First-principles data

| formula | case | functional | remark | result |
|---|---|---|---|---|
| α-cristobalite SiO2(101) slab bearing 4.9 single silanols (≡Si-OH) per square nanometer of surface | band of the antisymmetric C-H stretch of CH3 bonded to N (the lower in wavenumber of 2 such; 5 modes per cell) at the reacting site before the step O-Hf(C5H5)(NMe2)2* → O-HfH(C5H5)(NMe2)* + MeN=CH2 (earlier: HfCp(NMe2)3 binds at O-H and loses NMe2 as HNMe2), cell covering 1.6 square nanometres | r2SCAN+rVV10 | not checked against measurements | absolute IR intensity A per cell (E-field perpendicular to the surface) 48 km/mol |
| amorphous InGaZnO4 of low density (4.75 g/cm³) | nearest metal to an H on metal at an O vacancy holding one H (charge -1; with two electrons trapped on metals) | LAK ΔSCF on r2SCAN geometries | not checked against measurements; a learned potential made the glass; some sites may ionize in a larger cell; some sites aren't minima in HSE06; most sites are probably less stable than at charge +1 | 1-sigma scatter of the In 3d core-electron binding energy shift (ΔCEBE) across 4 sites where the atom concerned is indium 0.34 eV |